- a-InGaZnO$_{4}$ (low density, 4.75 g/cc), O atom (bonded to 2 In and 1 Zn; 3.39 Å from the defect) at an O vacancy (charge 0; the missing O was bonded to 2 In and 1 Ga; nearest metals In at 1.7 Å, Ga at 1.7 Å, In at 1.8 Å, Zn at 3.4 Å and In at 3.8 Å): DFT-r2SCAN (remark: such values missed their lab check; a learned potential made the glass) ¹⁷O quadrupole coupling constant (C_Q) 5.40 MHz, quadrupolar asymmetry parameter η$_{Q}$ 0.21